Computed values

Task: estimate the DFT-PBEsol result for MgZnSe2 [P-4m2] (4 + 4 superlattice).
Answer: isotropic average of the lattice thermal conductivity tensor at 300 K 10.61 W/mK, 300 K lattice thermal conductivity (LTC) transverse to the c axis 11.71 W/mK, κL,c(300 K) 8.403 W/mK and lattice thermal conductivity (κxx + κyy + κzz)/3 at 300 K with one isotope per element 11.11 W/mK